Formula; Symmetry; Case; Method; Remark; Result
TiCu4Al3; I4/mmm; -; PET-OMat-S (machine-learned potential); -; lowest optical phonon at the zone centre (negative if imaginary) 111.7 cm⁻¹
Cd4SSeTe2; R3m; -; r2SCAN; -; lowest optical phonon at the zone centre (negative if imaginary) 23.85 cm⁻¹
ZrRu4Si3; P4/mmm; -; MACE-MPA-0 (machine-learned potential); -; "shear modulus (Hill average) 110.6 GPa; Young's modulus (Hill average) 292.2 GPa; elastic constant C11 406.7 GPa; elastic constant C12 221.0 GPa; elastic constant C13 190.4 GPa; elastic constant C33 426.5 GPa"
Ta2MoPd; Fm-3m; -; OFR2; -; volume 16.4 Å³/atom
BeHg3S4; I-42m; +1% biaxial strain in the (001) plane; HSE06; -; "calculated smallest direct gap 1.383 eV; energy relative to the unstrained cell 0.995 meV/atom; mean in-plane stress, positive in tension 0.709 GPa"
CoPt2Al4; R-3m; +1.2% biaxial strain in the (0001) plane; PBEsol+DMFT; -; "largest lasting moment of a d shell in the paramagnet 0.093 μB; largest instantaneous moment of a d shell 1.363 μB; mass enhancement of the quasiparticles 1.144"
BaSbO3; R3; -; HSE06; -; volume 17.1 Å³/atom
Nb3WO8; Pm-3m; +2.4% uniaxial strain along [111]; HSE06; -; calculated band gap 0.00 eV
ZrCoNiSi2; I-4m2; +2% uniaxial strain along [001], other dimensions held; r2SCAN; -; "density of states within about 0.2 eV of the Fermi level 0.404 states/eV per atom; spin polarisation near the Fermi level 6.92 %; largest spin moment on one atom 0.996 μB; energy relative to the unstrained cell 5.161 meV/atom; uniaxial stress, positive in tension 5.900 GPa"
Al4P2AsSb; P3m1; -; r2SCAN; -; lowest optical phonon at the zone centre (negative if imaginary) 53.93 cm⁻¹
MgZn3Y2Si4; Fmmm; -; HSE06; doubtful: the cell and its end members may not have kept one structure; energy of mixing from Mg2YSi2 and Zn2YSi2 in the P4/mmm structure 0.066 meV/atom
Hf2S; P63/mmc; +2.4% biaxial strain in the (10-10) plane, other dimensions held; r2SCAN; -; lowest optical phonon at the zone centre (negative if imaginary) 70.59 cm⁻¹
ZrVSb; I4/mmm; -; r2SCAN; without LO-TO splitting; top optical phonon 286 cm-1
AlW2Mo5; I4/mmm; -; LAK; -; calculated band gap 0.00 eV
tetranickel nitride; Pm-3m; +2.4% biaxial strain in the (001) plane; PBEsol; -; calculated band gap 0.00 eV
MoCl6; P-31m; at 2 GPa; HSE06+D3; -; lowest optical phonon at the zone centre (negative if imaginary) 78.88 cm⁻¹
RuRh2Al3; P4/mmm; -; r2SCAN; -; "density of states within about 0.2 eV of the Fermi level 0.252 states/eV per atom; Drude plasma energy (mean over directions) 4.967 eV; Drude plasma energy (in the basal plane) 5.107 eV; Drude plasma energy (along c) 4.673 eV; resistivity times mean free path, ρλ (mean over directions) 15.52 10⁻¹⁶ Ω m²; resistivity times mean free path, ρλ (in the basal plane) 14.13 10⁻¹⁶ Ω m²"
WNi3Cu2; P4/mmm; -; HSE06; doubtful: it includes the strain energy of another functional's geometry; energy of formation 0.16 eV/atom
Al5P2As2Sb; R3m; -; r²SCAN+SOC; -; volume 23.1 Å³/atom
Sc2VZn; P4/mmm; on the lattice of Sc2NbZn; HSE06; doubtful; mean Fermi velocity 3.579 10⁵ m/s
Na2HgBr4; Cmmm; -; r2SCAN; -; energy of formation -1.36 eV/atom
CsMgH3; R-3m; -; r2SCAN; -; calculated band gap 3.28 eV
Ti2WIn; P4/mmm; -; optB88-vdW; -; volume 17.5 Å³/atom
LaAuZnSb2; P3m1; -; HSE06; without LO-TO splitting; top optical phonon 178 cm-1